Computed values

r2SCAN predicts that a (21-34) slab of Sc15VRu8OsPt7 (space group R3m) has an E_surf of 2.1 J/m2. r2SCAN predicts that SrLaAlTiO6 (space group R3) has an average volume per atom of 11 A^3/atom. the study of a defect (r²SCAN+rVV10, against HSE06's band edges, with one trapped carrier's self-interaction removed) predicts that a germanium dopant on an arsenic site (GeAs) in Ga4As2S3 (space group Cmc2_1) has a formation energy of the defect with the Fermi level at mid-gap, under growth conditions that favour it of 0.74 eV. r²SCAN+U+rVV10 gives Mn(H2PO4)2 (space group C2/c) a bulk modulus B of 42 GPa. r²SCANh gives K6Mo2O9 (potassium molybdenum oxide) (space group Fm-3m) an average volume per atom of 20 A^3/atom. r2SCAN predicts that Co21Cu6Al25Ge2 (space group R-3m) has an E_form of -0.4 eV atom⁻¹. r2SCAN gives Ac2O3 (actinium oxide) (space group Pbcn) an E_form of -3.5 eV atom⁻¹. r2SCAN gives a (01-11) slab of NaSr3Mn4O12 (sodium strontium manganese oxide) (space group P-3m1) an E_surf of 1.0 J/m2. r2SCAN gives GaTiV2N2 (gallium titanium vanadium nitride) (space group P3m1) a rigidity modulus of 129 GPa and a Young modulus of 312 GPa. r2SCAN gives MgCoGaO4 (magnesium cobalt gallium oxide) (space group Imma) a bulk modulus B of 198 GPa. r2SCAN gives Pb10Ir6O27 (lead iridium oxide) (space group R3m) a rigidity modulus of 72 GPa and a Young modulus of 183 GPa. G0W0 from r²SCAN (with r²SCAN's spin-orbit coupling added) gives CaY4W2O12 (calcium yttrium tungsten oxide) (space group C2/m) a calculated direct QP gap (G₀W₀+SOC) of 3.33 eV and a calculated ΔEg (direct minus fundamental, SOC-corrected G0W0) of 0.02 eV. r²SCAN+rVV10 gives Sc4Nb20S41 (scandium niobium sulfide) (space group R3m) (remark: the magnetic order is undecided) a max. atomic moment of 0.12 Bohr magnetons, a magnetic polarization J of 0.02 T and an absolute DOS spin polarization at EF of 7 %. HSE06 gives CuSn2As3 (copper tin arsenide) (space group Cc) a calculated electronic band gap of 0.0 eV. r2SCAN gives CsRbPbS3 (space group P-1) a D_calc of 4.00 g/cm³, a decomposition energy ΔEd (compound minus competing phases) of 52 meV per atom and a cohesion energy of 3.11 eV atom⁻¹. r2SCAN predicts that Ti4Cu15O (space group P-3) (no spin) has an average volume per atom of 12 A^3/atom. r2SCAN predicts that ZnAlSbTe (space group R3m) has an E_form of -0.4 eV atom⁻¹. HSE06 gives Sr3AsN (space group Pnma) a calculated electronic band gap of 1.6 eV. r2SCAN predicts that the (001) surface of Hf7ZrO16 (space group I-4m2) has an E_surf of 1.4 J/m2. r2SCAN gives CsNb2Ir17 intermetallic (space group P-3m1) a bulk modulus B of 101 GPa. r²SCAN+rVV10 gives ZnMnF6 (zinc manganese fluoride) (space group R-3) a rigidity modulus of 37 GPa and a Young modulus of 87 GPa. r²SCAN+U predicts that Mn3Si2O(PO4)6 (space group P-31c) has a rigidity modulus of 57 GPa and a Young modulus of 137 GPa. r2SCAN gives La2PdPb6 intermetallic (space group Fm-3m) an average volume per atom of 30 A^3/atom. r2SCAN predicts that Cu8Pt3IrTe7I8 (space group Cm) has a magnetization M of 0.0 Bohr magnetons per atom.